Computed values

Q: What does transition-state theory on optB88-vdW//r2SCAN+rVV10 give for the reaction O-H* + Mo(NMe2)4 → O-Mo(NMe2)3* + HNMe2 (Mo(NMe2)4 = tetrakis(dimethylamido)molybdenum) on β-Si3N4(0001) with 6.0 × 10¹⁴ cm⁻² OH and 6.0 × 10¹⁴ cm⁻² NH (1.50 nm² slab cell, gas phase at 10 Pa) (remark: r2SCAN+rVV10 missed its lab check on sticking probabilities; from a constrained structure, not a true saddle; the slab has a lower form; with estimated vibrations)?
A: The Arrhenius activation energy of the reaction from the adsorbed state (250 °C) is 0.54 eV, the log10 of the rate constant of the reaction from the adsorbed state in s⁻¹ (250 °C) is 4.7 and the log10 of the reaction probability per collision (250 °C) is -3.8.

Q: What does transition-state theory on optB88-vdW//r2SCAN+rVV10 give for the reaction O-H* + Si(nPr)Cl3 → O-Si(nPr)Cl2* + HCl (Si(nPr)Cl3 = trichloro(propyl)silane) on amorphous SiO2 surface bearing 4.1 OH groups per nm² (1.45 nm² slab cell, gas phase at 10 Pa) (remark: r2SCAN+rVV10 missed its lab check on sticking probabilities; one patch of a glass that a learned potential made; the slab has a lower form)?
A: The Arrhenius activation energy of the reaction from the adsorbed state (250 °C) is 1.45 eV, the log10 of the rate constant of the reaction from the adsorbed state in s⁻¹ (250 °C) is -2.6, the log10 of the reverse rate constant in s⁻¹ (250 °C) is -3.9 and the log10 of the reaction probability per collision (250 °C) is -10.8.

Q: What does transition-state theory on optB88-vdW//r2SCAN+rVV10 give for the reaction MoCl5 → MoCl4* + Cl* at a full inhibitor layer of butanethiol (bound by BuSH → C4H9* + S* + ½ H2; 2.7 per nm²) on bare W(110) (1.48 nm² cell, gas at 10 Pa) (remark: not checked against measurements; its electronic state is in doubt; the inhibitors move aside, over an unknown barrier; with estimated vibrations)?
A: The Arrhenius activation energy of the reaction from the adsorbed state (400 °C) is 0.24 eV, the log10 of the rate constant of the reaction from the adsorbed state in s⁻¹ (400 °C) is 11.4, the log10 of the reverse rate constant in s⁻¹ (400 °C) is 9.8 and the log10 of the forward rate per site in s⁻¹, ignoring the reverse reaction (400 °C) is 4.1.

Q: What does transition-state theory on optB88-vdW//r2SCAN+rVV10 give for the reaction Hf(NMe2)4 → HfC8H24N4(H)* (in which the surface's O-H bond parts, with what it took from the surface in brackets; Hf(NMe2)4 = tetrakis(dimethylamido)hafnium) at a full inhibitor layer of hexafluoroacetylacetone (enol) (bound by Hhfac + OH* → C5HO2F6* + H2O; 2.5 per nm²) on amorphous HfO2 surface bearing 6.7 OH groups per nm² (1.19 nm² slab cell, gas phase at 10 Pa) (remark: not checked against measurements; an unconfirmed saddle; one patch of a glass that a learned potential made; with estimated vibrations)?
A: The Arrhenius activation energy of the reaction from the adsorbed state (250 °C) is 0.83 eV, the log10 of the rate constant of the reaction from the adsorbed state in s⁻¹ (250 °C) is 0.7 and the log10 of the forward rate per site in s⁻¹, ignoring the reverse reaction (250 °C) is -6.6.

Task: estimate the transition-state theory on r2SCAN+rVV10 result for the reaction HfCp(NMe2)3 → C11H22HfN3* + H* (by C-H scission; HfCp(NMe2)3 = (cyclopentadienyl)tris(dimethylamido)hafnium) at a full inhibitor layer of trimethoxy(propyl)silane (bound by Si(nPr)(OMe)3 → SiC6H15O3* + ½ H2; 1.9 per nm²) on clean (0001) facet of Ru (1.57 nm² slab cell, gas phase at 10 Pa) (remark: not checked against measurements; an unconfirmed saddle; the inhibitors move aside, over an unknown barrier; with estimated vibrations).
Answer: Arrhenius activation energy of the reaction from the adsorbed state (250 °C) 1.52 eV, log10 of the prefactor of the reaction from the adsorbed state in s⁻¹ (250 °C) 8.4, log10 of the rate constant of the reaction from the adsorbed state in s⁻¹ (250 °C) -6.3, log10 of the reverse rate constant in s⁻¹ (250 °C) 6.8 and log10 of the reaction probability per collision (250 °C) -18.9

Q: What does transition-state theory on HSE06-D3(BJ)//r2SCAN+rVV10 give for the reaction O-H* + TiCl4 → O-TiCl3* + HCl on amorphous Al2O3 surface bearing 7.2 OH groups per nm² (1.11 nm² slab cell, gas phase at 10 Pa) (remark: r2SCAN+rVV10 missed its lab check on sticking probabilities; one patch of a glass that a learned potential made; other bonds change too; the slab has a lower form; with estimated vibrations)?
A: The Arrhenius activation energy of the reaction from the adsorbed state (250 °C) is 0.40 eV, the log10 of the rate constant of the reaction from the adsorbed state in s⁻¹ (250 °C) is 8.2, the log10 of the reverse rate constant in s⁻¹ (250 °C) is 10.3 and the log10 of the reaction probability per collision (250 °C) is 0.0.

Q: What does transition-state theory on r2SCAN+rVV10 give for the reaction [C4H9S]* + Mo(cht)(CO)3 → [C4H9S]Mo(cht)(CO)2* + CO (Mo(cht)(CO)3 = tricarbonyl(cycloheptatriene)molybdenum) at a full inhibitor layer of butanethiol (bound by BuSH → C4H9S* + ½ H2; 5.6 per nm²), less one molecule per cell, on bare TiN(100) (1.78 nm² cell, gas at 10 Pa) (remark: not checked against measurements; a higher saddle may lie on the way; from a constrained structure, not a true saddle; the reference layer relaxed to a lower form; the true top may be higher; with estimated vibrations)?
A: The Arrhenius activation energy of the reaction from the adsorbed state (250 °C) is 2.85 eV, the log10 of the prefactor of the reaction from the adsorbed state in s⁻¹ (250 °C) is 10.8, the log10 of the rate constant of the reaction from the adsorbed state in s⁻¹ (250 °C) is -16.7 and the log10 of the reaction probability per collision (250 °C) is -30.2.

Q: What does transition-state theory on r2SCAN+rVV10 give for the reaction Ru(EtCp)2 → C14H17Ru* + H* (by C-H scission; Ru(EtCp)2 = bis(ethylcyclopentadienyl)ruthenium) at a full inhibitor layer of hexafluoroacetylacetone (enol) (bound by Hhfac → C5HO2F6* + ½ H2; 2.7 per nm²) on bare Cu(111) (1.48 nm² cell, gas at 10 Pa) (remark: not checked against measurements; the inhibitors move aside, over an unknown barrier; with estimated vibrations)?
A: The Arrhenius activation energy of the reaction from the adsorbed state (250 °C) is 1.30 eV, the log10 of the prefactor of the reaction from the adsorbed state in s⁻¹ (250 °C) is 13.9, the log10 of the rate constant of the reaction from the adsorbed state in s⁻¹ (250 °C) is 1.3, the log10 of the reverse rate constant in s⁻¹ (250 °C) is 6.8 and the log10 of the reaction probability per collision (250 °C) is -11.3.